First-principles data

orthorhombic Hg1 Li2 Se2 Si1 Te2 (space group Fmm2, No. 42), +1.2% shear, axes [010] and [100] | DFT-PBEsol (remark: without LO-TO splitting) | ω_max(Γ) 401 cm⁻¹
rhombohedral AgAlS2 (silver aluminum sulfide) (space group R-3m, No. 166), (0001) biaxial strain, ε = +2% | hybrid DFT (HSE06) | calculated band gap 2.75 eV [experimental value: unstrained AgAlS2 (chalcopyrite, I-42d): band gap = 3.13 eV]
trigonal H1 K1 Na1 P1 (space group P3m1, No. 156) | hybrid DFT (HSE06) | volume per atom 23.2 A^3/atom
tetragonal Ag1 Cr1 Ni2 (space group P4/mmm, No. 123), external pressure of 2.5 GPa | DFT-PBEsol | average DOS within approximately ±0.2 eV of the Fermi level 0.861 states/eV per atom | average Fermi velocity 3.404 10⁵ m/s
cubic Cd2 Sc1 Zn1 (space group F-43m, No. 216) | DFT (r2SCAN) | dimensionless electron–phonon coupling λel-ph 0.319 | electron mean free path (EMFP) at room temperature 9.937 nm
tetragonal Ga1 O8 V2 Y1 (space group I-4, No. 82) | SevenNet-0 (machine-learned potential) | volume per atom 11.3 A^3/atom
tetragonal Pt1 Ti1 Zr1 (space group I4mm, No. 107) | hybrid DFT (HSE06) | average DOS within approximately ±0.2 eV of the Fermi level 0.441 states/eV per atom | average Fermi velocity 6.170 10⁵ m/s
LaPt2Si (space group R-3m) | DFT (r2SCAN) | intrinsic resistivity at 300 K 17.4 μΩ·cm